Simulation summary

- α-cristobalite SiO2(101) with 4.9 NH2 per nm², band of the Si-N stretch of NH2 bonded to Si (one mode per cell) at the reacting site after the step N-H* + Hf(NEtMe)4 → N-Hf(NEtMe)3* + HNEtMe, 1.6 nm² cell: rev-vdW-DF2 (remark: not checked against measurements; one of several forms of this termination; the product may have lower forms) IR intensity per cell with the field normal to the surface 5.2 km/mol